DFT results

GeTi2 (101) [I4/mcm, #140], 15.6 Å thick by SCAN+rVV10 => electronic DOS in a window of about ±0.2 eV centered on the Fermi energy 0.656 states/eV per atom
NiMoF6 [R-3], neutral Cu interstitial, 32-atom cell, from the pure elements by r2SCAN+rVV10 => energy of formation 2.0 eV
LaPdSi (11-20) [P63/mmc, #194], 6.3 Å thick by MS-PBEl (remark: doubtful: it includes the strain energy of another functional's geometry) => E_surf 1.3 J/m^2
GaNiPt [C2/m, #12] by PBEsol => computed Eg 0.0 eV
MnS4Sb2 [P-1, #2], Cl at the S position (site 2 of 4), 1 out of 16 by TM (remark: not the ground state; doubtful: the moment doesn't fit the electron count, so bands are partly filled on this k-mesh) => total spin magnetic moment of the cell 20.18 Bohr magnetons, max. atomic spin moment ms 4.314 Bohr magnetons
MnNi3Zn2 [P-3m1, #164] by PBEsol => electronic DOS in a window of about ±0.4 eV centered on the Fermi energy 0.563 states/eV per atom, DOS spin polarization near EF -16.13 %, elastic stiffness constant C11 299.1 GPa, elastic stiffness constant C12 134.5 GPa, elastic stiffness constant C13 88.57 GPa, elastic stiffness constant C33 343.1 GPa
BaCrS3 (10-10) [P63/mmc, #194], 11.4 Å thick by r2SCAN => work function Φ 4.3 eV
GeO3Zn [Pnma, #62] by r2SCAN => ΔEf -1.7 eV atom⁻¹
Ta2Ru3 [I4/mmm], (110) surface, 6.7 Å film by LDA (remark: doubtful: it includes the strain energy of another functional's geometry) => E_surf 3.0 J/m^2
Al3GaGe2W3 [C2, #5] by r2SCAN => ΔEf -0.1 eV atom⁻¹
Au3CuMg [C2/c, #15], Sn at the Mg position, 1 out of 6 by OFR2 (remark: doubtful: it includes the strain energy of another functional's geometry) => substitutional energy 1.2 eV
Co2PtTe4 [I41/amd, #141], Se at the Te position, 1 out of 16 by PET-OMat-S (machine-learned potential) => substitutional energy 0.0 eV
NpSe [Fm-3m], (110) surface, 6.0 Å film by LDA => work function Φ 3.1 eV
PbCdSeTe [R3m], neutral Se-on-Pb antisite, 28-atom cell, from the pure elements by PBEsol => energy of formation 1.7 eV
BaLu4O9Sr2 [R32, #155] by SevenNet-l3i5 (machine-learned potential) => elastic Debye temperature θD 361.7 K
AgCl6Na2Sb [R3, #146], Mn at the Ag position, 1 out of 4 by PBEsol => total spin magnetic moment of the cell 4 Bohr magnetons, max. atomic spin moment ms 4.079 Bohr magnetons